First-principles data

r2SCAN + T-matrix and Boltzmann transport gives a substitutional scandium impurity at the silicon site (Sc_Si) in 3C-SiC (charge -1, no free-carrier scattering, 1e20 defects/cm³) (remark: this method missed its lab check on dopants that give free carriers; the defect's scattering is probably a little low; may not be converged in the phonon mesh) a lattice thermal conductivity at 300 K with a boundary scattering length of 20 nm of 30.5 W/m-K, a lattice thermal conductivity at 300 K with a boundary scattering length of 100 nm of 68.0 W/m-K and a lattice thermal conductivity at 300 K with a boundary scattering length of 1000 nm of 120 W/m-K.
ωB97X-D3(BJ) gives the gas-phase abstraction Ru(CH2CHCHCH2)(PhEt) + H → Ru(cyclo[C(CHCH3)CHCHCHCHCH])(CH2CHCHCH2) + H2 (PhEt: ethylbenzene) a length of the reacting C–H bond in the first reactant of 1.10 angstrom, a MBO of the reacting C–H bond in reactant 1 of 0.94, a Hirshfeld charge of Ru in the first reactant of 0.32 e and a Hirshfeld charge of the reaction-site C atom in the first reactant of -0.07 e.
ωB97M-V/C-PCM//B3LYP-D4 gives the aqueous cleavage of the Si-O bond of Si((CH2)3NH2)(OH)2-OSiH3 (a cluster model of a low-k film or a silane's monolayer) by HF with H3O⁺ (3 further explicit waters, etchant at 1 mol/L, its parts already together, an alternative to the lowest path found, associative path) (remark: this method missed its lab check) a Gibbs free energy barrier at 25 °C (largest rise from the reactants or any preceding minimum) of 48.1 kJ/mol.
HSE06-D3(BJ)//r2SCAN+rVV10 predicts that the reaction Zn(C2H5)2(g) → ZnC2H5* + C2H5* (dissociative adsorption; ZnC2H5 goes to the P atom and C2H5 to the In atom) at the two atoms of one dimer (bare In and bare P) on clean InP(001)-2×4 with mixed dimers (2.77 nm² cell) (remark: not checked against measurements) has a ΔE_ads before reaction (negative if bound) of -0.80 eV and a reaction energy relative to the separated reactants of -1.51 eV.
r2SCAN-D4/SMD//B3LYP-D4 predicts that the aqueous cleavage of the Si-Si bond of SiH(OH)-SiH2 in the ring SiH(OH)(SiH2)4 (a cluster model of amorphous silicon) by water (3 further explicit waters, in pure water, direct path with no adduct) (remark: this method missed its lab check) has a Gibbs free energy barrier at 25 °C (largest rise from the reactants or any preceding minimum) of 83.2 kJ/mol and a log10 of the per-bond transition state theory rate in s⁻¹ at 25 °C in pure H2O of -1.8.
HSE06 on r2SCAN geometries predicts that an O atom (bonded to 2 In and 1 Ga; 3.08 Å from the defect) at an O vacancy (charge +2; the missing O was bonded to 1 In, 1 Ga and 2 Zn; nearest metals In at 2.4 Å, Zn at 2.4 Å, Ga at 2.6 Å, Zn at 3.0 Å and Zn at 3.2 Å) in a-InGaZnO₄ model prepared by cooling at 270 K/ps (remark: such values missed their lab check; a learned potential made the glass) has a ¹⁷O quadrupolar coupling constant C_Q of 4.99 MHz.
HSE gives rhodium on a lattice site (Rh_Si) in diamond cubic Si (in its lowest form at each charge) a V_rel (q = +1, EF = VBM) of -3.4 Å^3, a relaxation volume at charge +1, Fermi level at the bottom of the conduction band of -6.2 Å^3, a slope of defect formation energy vs. (001) biaxial tensile strain, charge state +1, Fermi level at VBM of 26 meV/% and a formation energy strain slope, uniaxial tension ∥ [110], q = +1, EF − E_VBM = 0 of 12 meV/%.
HSE06-D3(BJ)//r2SCAN+rVV10 gives the reaction O-H* + CoCp(CO)2 → O-Co(CO)2* + CpH (CoCp(CO)2 = dicarbonyl(cyclopentadienyl)cobalt) on amorphous SiO2 with 4.1 OH per nm² (1.45 nm² cell) (remark: not checked against measurements; one patch of a glass that a learned potential made; other bonds change too; the slab has a lower form) a reaction energy to the adsorbed products, relative to the separated reactants of 0.26 eV, a ΔE_rxn (separated reactants → separated products) of 0.92 eV and an E_des of the gaseous product of 0.66 eV.
r2SCAN+rVV10//rev-vdW-DF2 predicts that the surface reaction SiHN(C(CH₃)(NCH₃))(CH₃)(ads) → Me-amd(ads) + SiH(ads) on NiSi(111) (Ni/Si termination) (Me-amd: N,N'-dimethylacetamidinate) (remark: the same calculation in rev-vdW-DF2 missed its lab check; the surface itself rearranges; the saddle has no imaginary mode on a rigid slab) has an intrinsic activation energy of the surface step, from the adsorbed reactant of 0.23 eV.
ωB97M-V//PBE0-D3(BJ) predicts that the gas-phase reaction BaEt2 → BaHEt + C2H4 (remark: not checked against measurements; the saddle lies below the separated products) has a Δ‡H at 298 K (one step) of 76.2 kJ/mol, a ΔG‡ (298 K, 1 bar), one step of 76 kJ/mol, a ΔG‡ (500 K, 1 bar), one step of 76 kJ/mol and a ΔG‡ (700 K, 1 bar), one step of 75 kJ/mol.
RPBE-D3//r2SCAN+rVV10 predicts that OH adsorbed on freestanding graphene (coverage 0.77 per nm², intact) (remark: not checked against measurements) has an adsorption energy (negative if bound) of -0.59 eV.
HSE06 ΔSCF on r2SCAN+rVV10 geometries gives a C atom (in C3H7Cl2Si; bonded to 2 H, C and Si) of the adsorbed product of the step O-H* + Si(nPr)Cl3 → O-Si(nPr)Cl2* + HCl on hydroxylated m-HfO₂(-111) slab with 2.3 singly coordinated and 2.3 bridge-bonded OH groups per nm² of surface (coverage 0.76 per nm²) (remark: not checked against measurements; the product may have lower forms) a core-level C 1s binding-energy shift (relative to C bonded to 2 H, C and Si in gaseous Si(nPr)Cl3) of -2.13 eV.